When a surface Ru atom (bonded to 9 Ru, and to F of the adsorbate; 1.2 Å below the adsorbate-free surface's top heavy atom) beside intact adsorbed HF on Ru(0001) surface with a 1/4 ML p(2×2) oxygen adlayer in hcp hollow sites (adsorbed at a surface density of 0.99 × 10¹⁴ per cm²) is calculated with r2SCAN on r2SCAN+rVV10 geometries, the Bader charge of Ru (ground state) is 0.11 e and the Bader charge of Ru (with the core hole, counting its charge) is -0.18 e.